Computed values

[r²SCAN-D4/SMD//B3LYP-D4] reaction SiH(SiH3)2-SiH3 + H2O (Si-Si cleavage, aqueous, Si cluster model), 1 extra explicit H2O, pure water with no added etchant, direct, adduct-free (remark: this method missed its lab check; a structure keeps a stray imaginary mode): activation free energy at 25 °C (largest rise from the reactants or any earlier minimum) = 159.2 kJ mol⁻¹, log10 k (Eyring, per bond, k in s⁻¹, 25 °C, pure water) = -15.1
[ωB97M-V/C-PCM//B3LYP-D4] aqueous-phase oxidation of the silicon–germanium bond in Si(GeH3)2(OH)-GeH3 (a model cluster for SiGe) using H2O2 as the oxidant along with NH3, 3 additional explicit water molecules, 1 M preassociated etchant, stepwise oxidation (remark: this method missed its lab check; ωB97M-V's barriers for Ge and SiGe are far above those from measured etch rates): activation free energy at 25 °C (largest rise from the reactants or any earlier minimum) = 73.2 kJ mol⁻¹, log₁₀(k_TST/s⁻¹) per bond (25 °C, [preassociated etchant] = 1 M) = 0.0
[LC-ωPBE-D3(BJ)/SMD//B3LYP-D4] aqueous cleavage of the Ge-Ge bond of GeH2-Ge on an edge of a ten-atom cage cut from germanium and capped with H, as on a (100) face (a cluster model of germanium) by water, direct reaction in pure water with 3 more waters included explicitly, no intermediate adduct (remark: this method missed its lab check; rough, as its top isn't a saddle; ωB97M-V's barriers for Ge and SiGe are far above those from measured etch rates): activation free energy at 25 °C (largest rise from the reactants or any earlier minimum) = 189.1 kJ mol⁻¹, log10 k (Eyring, per bond, k in s⁻¹, 25 °C, pure water) = -20.3
[r²SCAN-D4/SMD//B3LYP-D4] wet-chemical oxidation of the Si-Si bond in the SiGe model cluster Si(OH)3-Si(SiH3)2GeH3 by aqueous peracetic acid, with 3 extra water molecules treated explicitly, 1 mol L⁻¹ etchant, oxidation via a multistep mechanism (remark: this method missed its lab check): activation free energy at 25 °C (largest rise from the reactants or any earlier minimum) = 57.3 kJ mol⁻¹, log10 k (Eyring, per bond, k in s⁻¹, 25 °C, 1 M etchant) = 2.8
[r²SCAN-D4/SMD//B3LYP-D4] F⁻-induced scission of the Si-Cl bond of the halogen-etched Si model cluster Si(SiH3)3-Cl in water, 2 additional explicit water molecules, 1 M etchant, associative mechanism (remark: this method missed its lab check; rough, as its top isn't a saddle): activation free energy at 25 °C (largest rise from the reactants or any earlier minimum) = 27.7 kJ mol⁻¹, log10 k (Eyring, per bond, k in s⁻¹, 25 °C, 1 M etchant) = 7.9
[PBE0-D3(BJ)/SMD//B3LYP-D4] oxidation of the Si–H bond in the SiGe cluster model SiH(GeH3)2–H by H2SO5 in aqueous solution, 3 additional explicit water molecules, 1 M preassociated etchant, single-step oxidation (remark: this method missed its lab check; B3LYP-D4 and ωB97M-V disagree, so the saddle may be misplaced): activation free energy at 25 °C (largest rise from the reactants or any earlier minimum) = 101.2 kJ mol⁻¹, log₁₀(k_TST/s⁻¹) per bond (25 °C, [preassociated etchant] = 1 M) = -4.9
[PBE0-D3(BJ)/SMD//B3LYP-D4] the aqueous cleavage of the In-O bond of InF2(H2O)-OIn(OH)2(H2O) (a cluster model of In2O3) by HF with H3O⁺, 3 further explicit waters, etchant at 1 mol/L, its parts already together, a path on which the metal first binds the new group (remark: this method missed its lab check; the metal has fewer neighbors than in many solids, so may react far more easily than its film; the metal may hold too few waters; ωB97M-V's barriers on metals are below measured ones; forms with a further bridge, which can be much lower, were left out): activation free energy at 25 °C (largest rise from the reactants or any earlier minimum) = 53.5 kJ mol⁻¹, log₁₀(k_TST/s⁻¹) per bond (25 °C, [preassociated etchant] = 1 M) = 3.4
[PBE0-D3(BJ)/SMD//B3LYP-D4] breaking of the silicon–silicon bond in Si(OH)3-Si(SiH3)(GeH3)2 (a molecular model of SiGe) by the F⁻ ion in water, 3 additional explicit water molecules, 1 M etchant, associative mechanism (remark: this method missed its lab check): activation free energy at 25 °C (largest rise from the reactants or any earlier minimum) = 44.0 kJ mol⁻¹, log10 k (Eyring, per bond, k in s⁻¹, 25 °C, 1 M etchant) = 5.1
[PBE0-D3(BJ)/SMD//B3LYP-D4] splitting of the Si(OH)F-Si bond by NH2O⁻ at a (100)-type edge atom of a water-solvated ten-atom silicon cage with dangling bonds saturated by hydrogen, 3 additional explicit water molecules, 1 M etchant, associative mechanism (remark: this method missed its lab check): activation free energy at 25 °C (largest rise from the reactants or any earlier minimum) = 27.9 kJ mol⁻¹, log10 k (Eyring, per bond, k in s⁻¹, 25 °C, 1 M etchant) = 7.9
[PBE0-D3(BJ)/SMD//B3LYP-D4] H2F3⁻-induced splitting of the Si–N bond of the water-solvated silicon nitride cluster Si(OH)2F-NHSiH3, 3 additional explicit water molecules, 1 M etchant, associative pathway, not the lowest path found (remark: this method missed its lab check; ωB97M-V's Si-N barriers are far below those from measured etch rates): activation free energy at 25 °C (largest rise from the reactants or any earlier minimum) = 46.2 kJ mol⁻¹
[LC-ωPBE-D3(BJ)/SMD//B3LYP-D4] Si-O bond-breaking step in wet etching of SiO2 (modeled by the Si(OSiH3)F2-OSiH3 cluster) by liquid water, neat H₂O, 4 added explicit H₂O, associative route other than the lowest-lying one located (remark: this method missed its lab check): activation free energy at 25 °C (largest rise from the reactants or any earlier minimum) = 50.5 kJ mol⁻¹
[ωB97M-V/C-PCM//B3LYP-D4] aqueous oxidation of the Si-Ge bond in SiH2(OH)-GeH3, a cluster model of SiGe, by peracetic acid with HF, microsolvated with 3 more H2O, 1 mol/L etchant, pre-formed etchant complex, alternative route, oxidation in several steps (remark: this method missed its lab check; ωB97M-V's barriers for Ge and SiGe are far above those from measured etch rates): activation free energy at 25 °C (largest rise from the reactants or any earlier minimum) = 97.6 kJ mol⁻¹
[r²SCAN-D4/SMD//B3LYP-D4] aqueous cleavage of the Si-O bond of Si(CH3)2-O in the ring Si(CH3)2O(SiH2O)3 (a cluster model of a low-k organosilicate) by HF2⁻, 3 additional explicit water molecules, 1 M etchant, associative mechanism (remark: this method missed its lab check): activation free energy at 25 °C (largest rise from the reactants or any earlier minimum) = 68.4 kJ mol⁻¹, log10 k (Eyring, per bond, k in s⁻¹, 25 °C, 1 M etchant) = 0.8
[ωB97M-V/SMD//B3LYP-D4] silicon nitride wet-etch step in which aqueous HF with H3PO4 breaks the Si-N bond of the model cluster Si(NH2)3-N(SiH3)2, 3 additional explicit water molecules, 1 M preassociated etchant, associative pathway (remark: this method missed its lab check; probably overstates the barrier, as another protonated group would leave first; rough, as its top isn't a saddle; ωB97M-V's Si-N barriers are far below those from measured etch rates): activation free energy at 25 °C (largest rise from the reactants or any earlier minimum) = 119.7 kJ mol⁻¹
[r²SCAN-D4/SMD//B3LYP-D4] Si–O bond scission in Si(CH3)(OH)2–OSiH3 (low-k SiCOH cluster model) by H3PO4 together with H3O⁺ in water, alternative to the most favorable pathway found, direct with no intermediate adduct, 3 additional explicit H₂O, 1 M preformed etchant complex (remark: this method missed its lab check): activation free energy at 25 °C (largest rise from the reactants or any earlier minimum) = 74.3 kJ mol⁻¹
[PBE0-D3(BJ)/SMD//B3LYP-D4] Ge-Si bond breaking by F⁻(aq) in SiGe modeled as a GeH2(SiH3)-SiH3 cluster, 6 additional explicit waters, etchant concentration 1 mol/L, direct mechanism with no adduct formation, alternative to the lowest-energy path located (remark: this method missed its lab check; rough, as a constrained structure stands in for a saddle; ωB97M-V's barriers for Ge and SiGe are far above those from measured etch rates): activation free energy at 25 °C (largest rise from the reactants or any earlier minimum) = 175.5 kJ mol⁻¹
[PBE0-D3(BJ)/SMD//B3LYP-D4] aqueous SiF3-OSi(OH)3 + H3PO4 reaction (Si–O cleavage, SiO2 cluster model), 4 additional explicit water molecules, 1 M etchant, associative mechanism (remark: this method missed its lab check; the vibrations don't confirm a saddle): activation free energy at 25 °C (largest rise from the reactants or any earlier minimum) = 42.1 kJ mol⁻¹, log10 k (Eyring, per bond, k in s⁻¹, 25 °C, 1 M etchant) = 5.4
[ωB97M-V/SMD//B3LYP-D4] acid-assisted hydrolytic rupture of the Si–Cl bond in Si(SiH3)3–Cl (a cluster mimicking halogen-etched silicon) by the H3O⁺ ion in aqueous media, with 6 extra water molecules treated explicitly, 1 mol L⁻¹ etchant, direct pathway involving no adduct (remark: this method missed its lab check; probably too high, as the hydronium must stay beside the bond): activation free energy at 25 °C (largest rise from the reactants or any earlier minimum) = 47.4 kJ mol⁻¹, log10 k (Eyring, per bond, k in s⁻¹, 25 °C, 1 M etchant) = 4.5, log_10 of the second-order transition-state theory rate constant per bond in M⁻¹ s⁻¹ (25 °C, dilute limit) = 4.5
[PBE0-D3(BJ)/SMD//B3LYP-D4] aqueous-phase scission of the silicon–oxygen bond in Si(OH)2F-OSiH3 (a molecular model for SiO2) by the OH⁻ ion, 4 additional explicit water molecules, 1 M etchant, associative mechanism (remark: this method missed its lab check): activation free energy at 25 °C (largest rise from the reactants or any earlier minimum) = 63.0 kJ mol⁻¹, log10 k (Eyring, per bond, k in s⁻¹, 25 °C, 1 M etchant) = 1.7
[PBE0-D3(BJ)/SMD//B3LYP-D4] silicon nitride wet-etch step in which aqueous HF with H3PO4 breaks the Si-N bond of the model cluster Si(NH2)(OH)2-NHSiH3, 3 additional explicit water molecules, 1 M preassociated etchant, associative pathway (remark: this method missed its lab check; probably overstates the barrier, as another protonated group would leave first; ωB97M-V's Si-N barriers are far below those from measured etch rates): activation free energy at 25 °C (largest rise from the reactants or any earlier minimum) = 54.5 kJ mol⁻¹, log₁₀(k_TST/s⁻¹) per bond (25 °C, [preassociated etchant] = 1 M) = 3.2
[PBE0-D3(BJ)/SMD//B3LYP-D4] Ga–As bond oxidation in Ga(OH)2(H2O)-AsH2 (GaAs cluster model) by aqueous H2O2, explicit solvation by 6 further H2O, 1 mol/L etchant, a pathway other than the lowest identified, oxidation proceeding in one step (remark: this method missed its lab check; a closed shell was kept, though an open one is lower; the metal has fewer neighbors than in many solids, so may react far more easily than its film; the metal may hold too few waters; ωB97M-V's barriers on metals are below measured ones): activation free energy at 25 °C (largest rise from the reactants or any earlier minimum) = 110.7 kJ mol⁻¹
[ωB97M-V/C-PCM//B3LYP-D4] Si-H bond oxidation by H2O2 in aqueous solution (Si cluster model SiH(SiH3)2-H), with 4 extra water molecules treated explicitly, 1 mol L⁻¹ etchant, oxidation via a multistep mechanism (remark: this method missed its lab check): activation free energy at 25 °C (largest rise from the reactants or any earlier minimum) = 146.3 kJ mol⁻¹, log10 k (Eyring, per bond, k in s⁻¹, 25 °C, 1 M etchant) = -12.8
[ωB97M-V/SMD//B3LYP-D4] the aqueous cleavage of the Si-H bond of SiH(GeH3)2-H (a cluster model of SiGe) by F⁻ with NH4⁺, 3 further explicit waters, etchant at 1 mol/L, its parts already together, associative path (remark: this method missed its lab check): activation free energy at 25 °C (largest rise from the reactants or any earlier minimum) = 98.7 kJ mol⁻¹, log₁₀(k_TST/s⁻¹) per bond (25 °C, [preassociated etchant] = 1 M) = -4.5
[PBE0-D3(BJ)/SMD//B3LYP-D4] aqueous Si–N bond cleavage in SiF3-NHSi(OH)3 (Si3N4 cluster model) by H2O with the assistance of H3PO4, microsolvated by 3 additional waters, etchant at 1 mol L⁻¹, second alternative to the lowest-energy path found, associative mechanism (remark: this method missed its lab check; ωB97M-V's Si-N barriers are far below those from measured etch rates): activation free energy at 25 °C (largest rise from the reactants or any earlier minimum) = 59.6 kJ mol⁻¹